Calculated properties

formula  symmetry  case  theory  remark  result
Y₅CSe₄  I4/m  -  WC  -  near-Fermi-level density of states (DOS, window half-width ≈ 0.2 eV) 0.450 states/eV per atom
NaNCO  Cm  -  HSE06 hybrid DFT  doubtful: it includes the strain energy of another functional's geometry  formation energy -0.9 eV per atom
CsNaCd₂Sb₂  P3̄m1  uniaxially strained by -1.5% along [11̄00]  PET-MAD-S 1.6 (machine-learned potential)  -  E_strain 0.910 meV atom⁻¹; uniaxial stress (+ tensile, − compressive) -0.652 GPa
Pt₄Cu₃Al  I4/mmm  -  DFT (PBEsol)  -  second-order elastic constant C33 240.9 GPa; second-order elastic constant C44 108.0 GPa; Poisson's ratio νH in the Hill approximation 0.351; isotropic aggregate VP 4.560 km/s; aggregate shear-wave velocity VS 2.183 km/s; elastic-constant Debye temperature TD 307.6 K